LDA predicts that a (0001) slab of Ag2Au2Mg3 [R-3m, rhombohedral] (film thickness 6.7 Å) has a work function of 3.93 eV.
SOGGA gives the (100) surface of PtPb2 [I4/mcm] (13.9 Å film) a work function of 3.59 eV.
PBEsol gives the (11-20) surface of Ti2PtNiAl2 [P-6m2] (8.7 Å film) a work function of 4.80 eV.
TASK predicts that a (11-20) slab of LaCa2N2 [R-3m, rhombohedral] (film thickness 7.4 Å) (remark: doubtful) has a work function of 1.50 eV.
HSE06 gives a (0001) slab of Ni3Rh2 (approximately 10 Å thick, {111} in cubic notation, with copper replacing the outermost nickel) a work function of 4.86 eV.
MS1 predicts that a (100) slab of Pd4Pt4Fe [I4/mmm, tetragonal] (film thickness 8.2 Å) has a work function of 4.90 eV.
r²SCAN+D3(BJ) gives a (11-20) slab of Sc2NS [P63/mmc, hexagonal] (film thickness 8.3 Å) a work function of 2.84 eV.
BEEF-vdW gives a (101) slab of Ag5HfMg4 [P4/mmm, tetragonal] (film thickness 12.5 Å) a work function of 4.02 eV.